DFT results

Calculations on a free-standing Hf0.5Zr0.5O2 slab (parent phase: polar orthorhombic Pca21, orientation: (001), cation layers: 6) (polar axis c, Hf and Zr in alternate planes, at +3% biaxial strain, with 1 × (OH⁻ added on the positive face and H⁺ added on the negative face) per 28 Å² cell) with HSE06 on r²SCAN+rVV10 geometries (remark: not checked against measurements; sensitive to the arrangement of H; the k-mesh can miss a band edge) yield an ionization potential (IP) on the positive-polarization side of 7.60 eV, an E_vac − E_VBM at the negative polar surface of 6.83 eV, an EA (positive polar face) of 2.64 eV, an electron affinity E_vac − EC on the side with negative bound polarization charge of 1.87 eV and a theoretical band gap Eg (counting any surface states) of 4.96 eV.
Calculations on an unsupported (001) nanosheet comprising 6 cationic layers of m-ZrO2 (P21/c) (bare) with r²SCAN+rVV10 (remark: not checked against measurements; the k-mesh can miss a band edge) yield an average ionization potential of the two surfaces of 7.32 eV, an electron affinity referenced to the mean vacuum level of the two surfaces of 3.37 eV and a theoretical band gap Eg (counting any surface states) of 3.96 eV.
Calculations on a free-standing HfO2 slab (parent phase: polar orthorhombic Pca21, orientation: (100), cation layers: 4) (polar axis c, with 2 H2O taken up on each face per 25 Å² cell) with one-shot HSE06 on r²SCAN+rVV10 orbitals and geometries (remark: not checked against measurements; sensitive to the arrangement of H; the k-mesh can miss a band edge) yield an average ionization potential of the two surfaces of 6.81 eV, an electron affinity referenced to the mean vacuum level of the two surfaces of 0.65 eV and a theoretical band gap Eg (counting any surface states) of 6.16 eV.
With one-shot HSE06 on r²SCAN+rVV10 orbitals and geometries, we obtain for a free-standing rutile (P42/mnm) TiO2(101) slab with 6 cation layers (at -2% biaxial strain, bare) (remark: this method missed its lab check; the k-mesh can miss a band edge) an E_vac − E_VBM(bulk) averaged over both surfaces of 7.66 eV.